Computed values

DFT-HSE06 gives vanadium substituting for titanium in anatase TiO2 (charge +2, spin 1/2, about C1 symmetry, nucleus: O with 1 V at 1.79 Å and 2 Ti at 2.08 to 2.10 Å, 2.62 Å from the atom with the most spin) (remark: a lower, rearranged state exists) an isotropic part of the ¹⁷O hyperfine tensor of -9.40 MHz, a ¹⁷O dipolar hyperfine coupling T (A∥ = a_iso + 2T) of -7.94 MHz, a ¹⁷O NQCC of -2.36 MHz, an EFG asymmetry parameter η of 0.88, a local spin population from Voronoi analysis of 0.046 electrons and a site-projected net spin of s character (PAW sphere) of 0.001 electrons. DD-PBE0 on HSE06 geometries gives C_O-C_O in monoclinic ZrO2 (charge +1, spin 1/2, on the O site with 3 Zr at a mean 2.09 Å and the O site with 3 Zr at a mean 2.09 Å, about C1 symmetry, nucleus: O with 4 Zr at 2.13 to 2.34 Å, 2.74 Å from the atom with the most spin) an isotropic part of the ¹⁷O hyperfine tensor of -5.08 MHz, a ¹⁷O dipolar hyperfine coupling T (A∥ = a_iso + 2T) of -1.94 MHz, a ¹⁷O NQCC of -0.80 MHz and a local spin population from Voronoi analysis of 0.015 electrons. DFT-HSE06 predicts that Ti_Hf-Al_Si in tetragonal HfSiO4 (I41/amd) (charge +1, spin 1, about C1 symmetry, nucleus: O with 1 Al at 1.76 Å, 1 Ti at 1.95 Å and 1 Hf at 2.81 Å, 2.89 Å from the atom with the most spin) has an isotropic part of the ¹⁷O hyperfine tensor of -31.3 MHz, a ¹⁷O dipolar hyperfine coupling T (A∥ = a_iso + 2T) of -48.5 MHz, a ¹⁷O NQCC of -10.5 MHz, an EFG asymmetry parameter η of 0.63, a local spin population from Voronoi analysis of 0.644 electrons and a site-projected net spin of s character (PAW sphere) of 0.012 electrons. r2SCAN on HSE06 geometries gives N_O-N_O in A-La2O3 (charge +3, spin 1/2, on the O site with 4 La at a mean 2.39 Å and the O site with 4 La at a mean 2.39 Å, about Ci symmetry, nucleus: O with 4 La at 2.38 to 2.46 Å, 2.87 Å from the atom with the most spin, mean of 2 alike) (remark: in a test radical the isotropic part was over 25% off the all-electron value) an isotropic part of the ¹⁷O hyperfine tensor of -3.97 MHz and a ¹⁷O dipolar hyperfine coupling T (A∥ = a_iso + 2T) of -2.21 MHz. r2SCAN on HSE06 geometries predicts that Mg_Ga-Mg_Ga in β-Ga2O3 (C2/m) (charge 0, spin 1, on the Ga site with 4 O at a mean 1.84 Å and the Ga site with 6 O at a mean 2.00 Å, about C1 symmetry, nucleus: O with 2 Ga at 1.90 to 2.05 Å and 1 Mg at 1.99 Å, 3.17 Å from the atom with the most spin) (remark: in a test radical the isotropic part was over 25% off the all-electron value) has an isotropic part of the ¹⁷O hyperfine tensor of -46.8 MHz and a ¹⁷O dipolar hyperfine coupling T (A∥ = a_iso + 2T) of -48.5 MHz. r2SCAN on HSE06 geometries predicts that Y on Al's site next to Y on Al's site in alpha-Al2O3 (R-3c) (charge -1, spin 1/2, about C1 symmetry, nucleus: O with 3 Al at 1.81 to 2.04 Å and 1 Y at 2.26 Å, 3.09 Å from the atom with the most spin) (remark: in a test radical the isotropic part was over 25% off the all-electron value) has an isotropic part of the ¹⁷O hyperfine tensor of -54.1 MHz and a ¹⁷O dipolar hyperfine coupling T (A∥ = a_iso + 2T) of -3.53 MHz. PBEsol on HSE06 geometries gives Al on Sn's site next to Ga on Sn's site in rutile SnO2 (P42/mnm) (charge -1, spin 1/2, about Cs symmetry, nucleus: O with 1 Al at 2.09 Å, 1 Sn at 2.19 Å and 1 Ga at 2.23 Å, with the most spin) an isotropic part of the ¹⁷O hyperfine tensor of -22.8 MHz, a ¹⁷O dipolar hyperfine coupling T (A∥ = a_iso + 2T) of -86.0 MHz, a ¹⁷O NQCC of -6.36 MHz and a local spin population from Voronoi analysis of 0.601 electrons. DFT-HSE06 predicts that Ti_Mg-B_Mg in rock salt MgO (charge +2, spin 1/2, about C1 symmetry, nucleus: O with 5 Mg at 2.09 to 2.16 Å and 1 Ti at 2.10 Å, 2.1 Å from the atom with the most spin) has an isotropic part of the ¹⁷O hyperfine tensor of 0.84 MHz, a ¹⁷O dipolar hyperfine coupling T (A∥ = a_iso + 2T) of -3.65 MHz, a ¹⁷O NQCC of 0.51 MHz, an EFG asymmetry parameter η of 0.60, a local spin population from Voronoi analysis of 0.026 electrons and a net p-electron spin within the atom's projector augmented-wave sphere of 0.008 electrons. PBEsol on HSE06 geometries gives Ta_Hf-In_Hf in m-HfO2 (charge -1, spin 1/2, about C1 symmetry, nucleus: O with 3 Hf at 2.12 to 2.27 Å and 1 Ta at 2.18 Å, 2.18 Å from the atom with the most spin) an isotropic part of the ¹⁷O hyperfine tensor of 1.26 MHz, a ¹⁷O dipolar hyperfine coupling T (A∥ = a_iso + 2T) of -3.10 MHz, a ¹⁷O NQCC of 1.08 MHz and a local spin population from Voronoi analysis of 0.036 electrons. PBEsol on HSE06 geometries predicts that Zn_In-N_O in bixbyite In2O3 (charge +1, spin 1/2, on the In site with 6 O at a mean 2.19 Å, about C1 symmetry, nucleus: O with 1 Zn at 2.02 Å and 3 In at 2.13 to 2.24 Å, 3.16 Å from the atom with the most spin) has an isotropic part of the ¹⁷O hyperfine tensor of -11.3 MHz, a ¹⁷O dipolar hyperfine coupling T (A∥ = a_iso + 2T) of -4.24 MHz, a ¹⁷O NQCC of -1.90 MHz and a local spin population from Voronoi analysis of 0.027 electrons. PBEsol on HSE06 geometries predicts that W_Hf-La_Zr in ordered Hf0.5Zr0.5O2 (Pc) (polar orthorhombic phase, Hf and Zr in alternate (001) planes, charge 0, spin 1/2, about C1 symmetry, nucleus: O with 1 W at 2.09 Å, 2 Zr at 2.15 to 2.37 Å and 1 Hf at 2.22 Å, 2.09 Å from the atom with the most spin) has an isotropic part of the ¹⁷O hyperfine tensor of 1.11 MHz, a ¹⁷O dipolar hyperfine coupling T (A∥ = a_iso + 2T) of -4.53 MHz, a ¹⁷O NQCC of -2.00 MHz and a local spin population from Voronoi analysis of 0.042 electrons. DD-PBE0 on HSE06 geometries predicts that V_O-V_O in monoclinic ZnGaInO4 (P2/m) (Ga and Zn ordered in rows, charge +1, spin 1/2, on the O site with 3 In and 1 Zn at a mean 2.12 Å and the O site with 3 In and 1 Zn at a mean 2.12 Å, about C2h symmetry, nucleus: O with 1 Ga at 1.94 Å and 3 In at 2.19 to 2.24 Å, 2.19 Å from the atom with the most spin, mean of 4 alike) (remark: this charge is never the stable one) has an isotropic part of the ¹⁷O hyperfine tensor of -20.6 MHz, a ¹⁷O dipolar hyperfine coupling T (A∥ = a_iso + 2T) of -2.58 MHz, a ¹⁷O NQCC of -1.53 MHz and a local spin population from Voronoi analysis of 0.020 electrons. r2SCAN on HSE06 geometries gives Na_i-N_O in α-quartz SiO2 (P3221) (charge +1, spin 1/2, about C1 symmetry, nucleus: O with 2 Si at 1.59 to 1.62 Å, 2.74 Å from the atom with the most spin) (remark: in a test radical the isotropic part was over 25% off the all-electron value) an isotropic part of the ¹⁷O hyperfine tensor of -1.45 MHz and a ¹⁷O dipolar hyperfine coupling T (A∥ = a_iso + 2T) of -2.96 MHz. PBEsol on HSE06 geometries gives Co on Si's site in Si2N2O (Cmc21) (charge +1, spin 3, about C1 symmetry, nucleus: O with 1 Si at 1.63 Å and 1 Co at 1.74 Å, 1.74 Å from the atom with the most spin) (remark: not a gapped ground state in this method) an isotropic part of the ¹⁷O hyperfine tensor of -12.6 MHz, a ¹⁷O dipolar hyperfine coupling T (A∥ = a_iso + 2T) of -2.97 MHz, a ¹⁷O NQCC of 1.85 MHz and a local spin population from Voronoi analysis of 0.395 electrons. PBEsol on HSE06 geometries predicts that Y_Ge-F_O in hexagonal GeO2 (charge -1, spin 1/2, about C1 symmetry, nucleus: O with 2 Ge at 1.74 to 1.79 Å, 1.79 Å from the atom with the most spin) (remark: this charge is never the stable one) has an isotropic part of the ¹⁷O hyperfine tensor of -85.7 MHz, a ¹⁷O dipolar hyperfine coupling T (A∥ = a_iso + 2T) of -23.2 MHz, a ¹⁷O NQCC of -6.54 MHz and a local spin population from Voronoi analysis of 0.148 electrons. r2SCAN on HSE06 geometries predicts that O_i-Hf_Y in C-type Y2O3 (charge 0, spin 1/2, on the Y site with 6 O at a mean 2.28 Å, about C1 symmetry, nucleus: O with 1 O at 2.16 Å, 1 Hf at 2.18 Å and 3 Y at 2.27 to 2.49 Å, 2.16 Å from the atom with the most spin) (remark: this charge is never the stable one; in a test radical the isotropic part was over 25% off the all-electron value) has an isotropic part of the ¹⁷O hyperfine tensor of -83.0 MHz and a ¹⁷O dipolar hyperfine coupling T (A∥ = a_iso + 2T) of -55.7 MHz.